First-principles data

Q: What does PET-OMat-S (machine-learned potential) give for TiPtSi2 [#31]?
A: The lowest optical phonon frequency at Γ (imaginary shown as negative) is 88.22 cm^-1.

Q: What does DFT (PBE) give for substitutional Mg on the Na site in NaCrSe2 [#166] (1 in 7) (remark: doubtful: it includes the strain energy of another functional's geometry)?
A: The substitution energy is 0.68 eV.

Task: estimate the DFT (PBE) result for a (11-20)-oriented surface of ordered Ga0.5Al0.5Sb [#156] (8.8 Å film).
Answer: conduction band minimum below the vacuum level 3.94 eV

Task: estimate the DFT (PBEsol) result for a (100)-oriented surface of In2AlNAs2 [#44] (7.7 Å film).
Answer: conduction band minimum below the vacuum level 4.59 eV

Q: What does optB88-vdW give for Na substituting for K in KHg2 [Imma] (1 in 8)?
A: The DOS near EF (about ±0.4 eV) is 0.399 states/eV per atom.

Q: What does optB88-vdW give for ordered ZnS0.75Te0.25 [#38]?
A: The V/N is 22.9 Å³/atom.

Q: What does DFT (PBE) give for a (110)-oriented surface of Fe2CoPd [#123] (5.8 Å film)?
A: The calculated energy gap is 0.00 eV.

Task: estimate the DFT (PBE) result for the (11-20) surface of Ga2SiTe [P3m1] (4.1 Å film).
Answer: conduction band minimum below the vacuum level 3.79 eV

Q: What does RPBE give for the (0001) surface of FeRu3 [P63/mmc] (8.3 Å film) (remark: doubtful)?
A: The DOS near EF (about ±0.2 eV) is 1.338 states/eV per atom.

Q: What does DFT (PBE) give for the (110) surface of zinc-blende CuCl [F-43m] (5.6 Å film)?
A: The E_vac − E_VBM is 4.70 eV.

Q: What does DFT (LDA) give for the (111) surface of Li3As [Pm-3m] (6.8 Å film)?
A: The DOS near EF (about ±0.2 eV) is 0.388 states/eV per atom.

Q: What does MEAM (force field) give for a (001)-oriented surface of NiAl2 [#71] (16.0 Å film)?
A: The surface energy γ is 1.12 J/m2.

Task: estimate the DFT (PBE) result for a (010)-oriented surface of TaNbAsP [#44] (3.4 Å film).
Answer: E_vac − E_VBM 4.84 eV

Task: estimate the GFN1-xTB (tight binding) result for a neutral S monovacancy (site 3 of 4) in ordered W0.5Mo0.5S2 [#164] (48-atom cell).
Answer: calculated HOMO-LUMO gap 0.109 eV

Q: What does DFT (PBE) give for the (11-20) surface of Li2ClI [R-3m] (4.0 Å film)?
A: The calculated energy gap is 4.38 eV.

Task: estimate the DFT (r2SCAN) result for a neutral vanadium monovacancy in NbVC [#156] (27-atom cell).
Answer: DOS near EF (about ±0.4 eV) 0.598 states/eV per atom